DFT results

Compound & System & Method & Remark & Energy required to desorb the gaseous product [eV] \\
\hline
SiO$_2$(101) (α-cristobalite, 4.9 single silanols/nm²) & reaction O-AlMe2* + H2O2 → O-AlMe(OOH)* + CH4 (co-reactant's ligand exchange; following O-H* + AlMe3 → O-AlMe2* + CH4; the grafted Al is bonded to one O and one OH of the surface), 1.63 nm² surface cell & HSE06-D3(BJ)//r2SCAN+rVV10 & not checked against measurements; includes a rearrangement after desorption & -0.14 \\